DFT results

| Crystal | Space group | Method | Result |
|---|---|---|---|
| cubic PdZrF$_6$ | Fm-3m, No. 225 | r²SCAN | separation of the two highest valence bands in the VBM spin channel 0.01 eV |
| rhombohedral PaTaMn$_2$H$_6$ | R-3m, No. 166 | HSE06 | theoretical electronic band gap 0.00 eV |